collision-limit rate theory on PW6B95-D3(BJ)//ωB97X-D3(BJ) gives gas-phase ligand exchange between Ti(CH3)3F and Al(CH3)3 to form Ti(CH3)4 and Al(CH3)2F (remark: not checked against measurements; no saddle was found, and the real rate may be far lower) a log10 of an upper bound on the high-pressure-limit rate coefficient in cm³ molecule⁻¹ s⁻¹ at 100 °C of -13.7, a log10 of an upper bound on the high-pressure-limit rate coefficient in cm³ molecule⁻¹ s⁻¹ at 200 °C of -12.7, a log10 of an upper bound on the high-pressure-limit rate coefficient in cm³ molecule⁻¹ s⁻¹ at 300 °C of -12.1 and a log10 of an upper bound on the high-pressure-limit rate coefficient in cm³ molecule⁻¹ s⁻¹ at 400 °C of -11.6.

collision theory for hard spheres 5 Å across gives the formation of RuH(C6H6)(PH2) from Ru(C6H6) and PH3 by gas-phase oxidative addition (remark: not checked against measurements; no saddle was found, and the real rate may be far lower; one step's saddle wasn't found in DFT; needs a change of spin, so may be far slower; may be far slower at low pressure) a log10 of the upper limit to the high-pressure rate constant (cm³ molecule⁻¹ s⁻¹) for the triplet pathway at 100 °C of -9.4, a log10 of the upper limit to the high-pressure rate constant (cm³ molecule⁻¹ s⁻¹) for the triplet pathway at 200 °C of -9.3, a log10 of the upper limit to the high-pressure rate constant (cm³ molecule⁻¹ s⁻¹) for the triplet pathway at 300 °C of -9.3 and a log10 of the upper limit to the high-pressure rate constant (cm³ molecule⁻¹ s⁻¹) for the triplet pathway at 400 °C of -9.3.

collision-limit rate theory on PBE0-D3(BJ)//ωB97X-D3(BJ) gives the gas-phase ligand exchange MnCp2 + AlCl3 → MnCpCl + AlCpCl2 (remark: not checked against measurements; no saddle was found, and the real rate may be far lower; a ground state's spin is unsure; one step's saddle wasn't found in DFT; the pair may be trapped as a complex) a log10 of an upper bound on the high-pressure-limit rate coefficient in cm³ molecule⁻¹ s⁻¹ at 100 °C of -9.6, a log10 of an upper bound on the high-pressure-limit rate coefficient in cm³ molecule⁻¹ s⁻¹ at 200 °C of -9.6, a log10 of an upper bound on the high-pressure-limit rate coefficient in cm³ molecule⁻¹ s⁻¹ at 300 °C of -9.5 and a log10 of an upper bound on the high-pressure-limit rate coefficient in cm³ molecule⁻¹ s⁻¹ at 400 °C of -9.5.

collision-limit rate theory on ωB97M-V//ωB97X-D3(BJ) gives gas-phase ligand exchange between HfF4 and GeH4 to form HfHF3 and GeH3F (remark: not checked against measurements; no saddle was found, and the real rate may be far lower) a log10 of an upper bound on the high-pressure-limit rate coefficient in cm³ molecule⁻¹ s⁻¹ at 100 °C of -30.4, a log10 of an upper bound on the high-pressure-limit rate coefficient in cm³ molecule⁻¹ s⁻¹ at 200 °C of -25.6, a log10 of an upper bound on the high-pressure-limit rate coefficient in cm³ molecule⁻¹ s⁻¹ at 300 °C of -22.5 and a log10 of an upper bound on the high-pressure-limit rate coefficient in cm³ molecule⁻¹ s⁻¹ at 400 °C of -20.4.

collision-limit rate theory on ωB97M-V//ωB97X-D3(BJ) predicts that gas-phase ligand exchange between Hf(CH3)F3 and Al(CH3)3 to form Hf(CH3)2F2 and Al(CH3)2F (remark: not checked against measurements; no saddle was found, and the real rate may be far lower; the pair may be trapped as a complex) has a log10 of an upper bound on the high-pressure-limit rate coefficient in cm³ molecule⁻¹ s⁻¹ at 100 °C of -11.9, a log10 of an upper bound on the high-pressure-limit rate coefficient in cm³ molecule⁻¹ s⁻¹ at 200 °C of -11.2, a log10 of an upper bound on the high-pressure-limit rate coefficient in cm³ molecule⁻¹ s⁻¹ at 300 °C of -10.7 and a log10 of an upper bound on the high-pressure-limit rate coefficient in cm³ molecule⁻¹ s⁻¹ at 400 °C of -10.4.

collision-limit rate theory on CCSD(T)//ωB97X-D3(BJ) predicts that the protonolysis reaction AlCl3(g) + CH3SH(g) → Al(CH3S)Cl2(g) + HCl(g) (remark: the same calculation in ωB97M-V missed its lab check on rates; no saddle was found, and the real rate may be far lower) has a log10 of an upper bound on the high-pressure-limit rate coefficient in cm³ molecule⁻¹ s⁻¹ at 100 °C of -16.1, a log10 of an upper bound on the high-pressure-limit rate coefficient in cm³ molecule⁻¹ s⁻¹ at 200 °C of -14.8, a log10 of an upper bound on the high-pressure-limit rate coefficient in cm³ molecule⁻¹ s⁻¹ at 300 °C of -13.9 and a log10 of an upper bound on the high-pressure-limit rate coefficient in cm³ molecule⁻¹ s⁻¹ at 400 °C of -13.3.

collision-limit rate theory on ωB97M-V//ωB97X-D3(BJ) predicts that gas-phase ligand exchange between WH3(O)F and AlH3 to form WH4(O) and AlH2F (remark: not checked against measurements; no saddle was found, and the real rate may be far lower; the pair may be trapped as a complex) has a log10 of an upper bound on the high-pressure-limit rate coefficient in cm³ molecule⁻¹ s⁻¹ at 100 °C of -9.9, a log10 of an upper bound on the high-pressure-limit rate coefficient in cm³ molecule⁻¹ s⁻¹ at 200 °C of -9.7, a log10 of an upper bound on the high-pressure-limit rate coefficient in cm³ molecule⁻¹ s⁻¹ at 300 °C of -9.6 and a log10 of an upper bound on the high-pressure-limit rate coefficient in cm³ molecule⁻¹ s⁻¹ at 400 °C of -9.5.

collision-limit rate theory on CCSD(T)//ωB97X-D3(BJ) predicts that gas-phase ligand exchange between TiH2Br2 and AlH3 to form TiH3Br and AlH2Br (remark: not checked against measurements; no saddle was found, and the real rate may be far lower; the pair may lose H2 instead; one step's saddle wasn't found in DFT; the pair may be trapped as a complex) has a log10 of an upper bound on the high-pressure-limit rate coefficient in cm³ molecule⁻¹ s⁻¹ at 100 °C of -16.7, a log10 of an upper bound on the high-pressure-limit rate coefficient in cm³ molecule⁻¹ s⁻¹ at 200 °C of -15.0, a log10 of an upper bound on the high-pressure-limit rate coefficient in cm³ molecule⁻¹ s⁻¹ at 300 °C of -13.8 and a log10 of an upper bound on the high-pressure-limit rate coefficient in cm³ molecule⁻¹ s⁻¹ at 400 °C of -13.0.